First-principles data

formula & symmetry & functional & remark & electron effective mass [m_e] \\
\hline
Sr2As2O2Se3 & C2/m & AK13 & doubtful & 0.49 \\
rhombohedral BiCa2ScO6 & R3 & DFT-PBEsol & doubtful & 0.95 \\
Zn4Se3Te & Cm & PBEsol+D3 & - & 0.11 \\
CsCd4P3 & P4/mmm & AK13 & - & 0.30 \\
AcScTeO6 & P312 & revTPSS & - & 0.51 \\
BiSAt & P21/m & BEEF-vdW & - & 0.29 \\
rhombohedral AlGa5InP7 & R3m & DFT-PBEsol & doubtful & 0.18 \\
rhombohedral ordered MgSe0.5Te0.5 & R-3m & DFT-PBEsol & - & 0.24 \\
cubic Mg2SiSe4 & Fd-3m & r2SCAN+D3(BJ) & - & 0.13 \\
tetragonal Al4PAsSb2 & I-4 & r2SCAN+D3(BJ) & - & 0.32 \\
half-Heusler PtHfGe & - & DFT-PBEsol & - & 1.01 \\
cubic InAgCsFrCl6 & F-43m & HLE16 & - & 0.40 \\
tetragonal CdLi2GeSe4 & I-42m & MGGAC & - & 0.44 \\
triclinic SnMg2GeAsP3 & P1 & mBJ & doubtful & 0.23 \\
monoclinic HgAu2SiSSe3 & Cm & TPSS & - & 0.45 \\
monoclinic Al2La2Se3S & Cm & DFT-r2SCAN & - & 0.45 \\